First-principles data

Formula; System; Functional; Remark; Result
Ti at the Mo(110)/TiN(111) coincidence interface with N-terminated TiN; one solute atom per 0.98 nm², matched at 14:13 surface cells, rotated by 0.8°, TiN strained by 0.2% and -2.7%; r²SCAN; "not checked against measurements; an idealized interface, with no sites tried inside the TiN; the fracture surfaces are metastable"; solute segregation energy to the free TiN fracture surface relative to a substitutional site in bulk Mo (negative if bound) -3.38 eV
Zr impurity at the bcc Mo Σ7 (321)[-111] symmetric tilt GB; one solute atom per 0.93 nm²; r²SCAN; not checked against measurements; ΔE_seg,FS from substitutional bulk Mo, minimum-energy site on either fracture surface, negative if bound -1.04 eV